Computed values

We ran LDA on thallium lithium iodide (TlLiI2) (space group P4/mmm) and found that its minimum optical phonon frequency ω_min at the Γ point (imaginary modes negative) is -83.75 cm^-1.

When the Ni-Hg-Ga compound Ni3Hg2Ga (space group P4/mmm) ([110] axis strained uniaxially by +1.5%) is calculated with PBE, the density of states within about 0.2 eV of the Fermi energy is 0.576 states/eV per atom, the E_strained − E_unstrained is 0.934 meV/atom and the σ (uniaxial, tension positive) is 1.457 GPa.

We ran PBE0@PBE on yttrium zirconium oxide (Y2Zr2O7) (space group Fd-3m) (biaxial ε∥ = -0.8%, (001) plane) and found that its calculated energy gap is 5.31 eV.

When Al3NP2 (space group C222) is calculated with MACE-MPA-0 (machine-learned potential), the B0 is 106 GPa.